DFT results

formula; symmetry; method; remark; result
Ti3C2As; P63/mmc; DFT (r2SCAN); -; mean atomic volume 12 Å³/atom
CaFeOSe; P2₁; GAM; doubtful: it includes the strain energy of another functional's geometry; ΔHf -1.2 eV atom⁻¹